{"formula": "rhombohedral MgZnTeSe", "sg": "R3m", "case": "N_Se", "xc": "r²SCAN+rVV10 with HSE06 band edges", "ε(-/0) − E_v [eV]": 0.11, "E_c − ε(-/0) [eV]": 2.43}
{"formula": "hexagonal NdGa2(10-10) surface", "sg": "P6/mmm", "case": "outermost layer a half-occupied layer of Nd, subsurface Ga", "xc": "DFT (r2SCAN)", "specific surface energy [J/m²]": 1.5}